Simulation summary

| Formula | System | Functional | Remark | Result |
|---|---|---|---|---|
| the reaction CH3C(O)2CHCO* → CH3C(CH)(O)O* + CO* on Ir(100) | - | harmonic transition-state theory on r2SCAN+rVV10//rev-vdW-DF2 | the same calculation in rev-vdW-DF2 missed its lab check on barriers | log10 k_fwd (s⁻¹) at 200 °C 4.2; log10 k_fwd (s⁻¹) at 300 °C 6.0; log10 k_fwd (s⁻¹) at 400 °C 7.2; base-10 logarithm of the per-site reverse rate constant in s⁻¹ at 300 °C and unit coverages -0.5 |
| reaction ScCp3* → Sc(cyclo[CCHCHCHCH])Cp2* + H* on Al/Sc-terminated Al3Sc(111) precovered with 15.3 Al per nm² | 2.03 nm² surface supercell | harmonic transition-state theory on RPBE//rev-vdW-DF2 | the surface itself rearranges; the barrier may be too high, as the path starts above the reactants' lowest state; a lower path, on which other bonds change too, may exist; the barrier may be too low, as DFT didn't follow the whole path; may be too fast, as any rise to the separated fragments isn't counted | log10 k_fwd (s⁻¹) at 200 °C 0.8; log10 k_fwd (s⁻¹) at 300 °C 2.8; log10 k_fwd (s⁻¹) at 400 °C 4.2 |
| surface dissociation step CH3OH* + * → CH2OH* + H* on Hf/N-terminated HfN(100) | - | harmonic transition-state theory on optB88-vdW//rev-vdW-DF2 | the same calculation in rev-vdW-DF2 missed its lab check on barriers | log10 k_fwd (s⁻¹) at 200 °C -2.5; log10 k_fwd (s⁻¹) at 300 °C 0.0; log10 k_fwd (s⁻¹) at 400 °C 1.7; base-10 logarithm of the per-site reverse rate constant in s⁻¹ at 300 °C and unit coverages -4.2; log10 of the reaction probability per incident gas molecule at 300 °C -8.2 |
| reaction Al(EtCp)(CH3)2* → Al(EtCp)(CH3)* + CH3* on Al-terminated RuAl(100) | - | harmonic transition-state theory on rev-vdW-DF2 | this method missed its lab check on barriers; an adsorbate's ring lies on the surface, and has nearly left its metal | log10 k_fwd (s⁻¹) at 200 °C 3.0; log10 k_fwd (s⁻¹) at 300 °C 4.9; log10 k_fwd (s⁻¹) at 400 °C 6.2 |